1. (0001)-oriented α-quartz (SiO2) with 9.7 × 10¹⁴ geminal surface hydroxyls per cm², etch step (*O)Si(OH)3 + H2O(g) → *OH + Si(OH)4(g) (H2O breaking the last Si-O back bond; once the site has reacted with 1 H2O), A_cell = 1.44 nm²: HSE06-D3(BJ)//r2SCAN+rVV10 with a ωB97M-V cluster correction (remark: not checked against measurements) adsorption energy ΔE_ads of the unreacted species (more negative = more strongly bound) -0.64 eV, energy of the separated products relative to the separated reactants 1.11 eV, energy change on forming the adsorbed products from the separated reactants -0.33 eV
2. (111) surface of silicon with every outermost atom terminated by a single hydrogen atom, etch step (*Si)3Si• + FNO(g) → (*Si)3SiF + NO(g) (the dangling bond taking F from FNO), A_cell = 1.15 nm²: r2SCAN+rVV10 (remark: not checked against measurements) adsorption energy ΔE_ads of the unreacted species (more negative = more strongly bound) -1.33 eV